baddeleyite (ZrO2), Nb_Zr–V_O complex, charge 0, spin 1/2, on the O site with 4 Zr at a mean 2.21 Å, about C1 symmetry, nucleus: Zr with 6 O at 2.07 to 2.22 Å, 3.39 Å from the atom with the most spin
functional: DD-PBE0 on HSE06 geometries
remark: not checked against measurements
⁹¹Zr quadrupole coupling constant C_Q: -41.2 MHz

HfZrO4 (Pc), Al on Hf's site next to F on O's site, polar orthorhombic phase, Hf and Zr in alternate (001) planes, charge -1, spin 1/2, on the O site with 2 Hf and 1 Zr at a mean 2.11 Å, about C1 symmetry, nucleus: Zr with 7 O at 2.04 to 2.30 Å, 3.55 Å from the atom with the most spin
functional: DD-PBE0 on HSE06 geometries
remark: not checked against measurements
⁹¹Zr quadrupole coupling constant C_Q: 20.6 MHz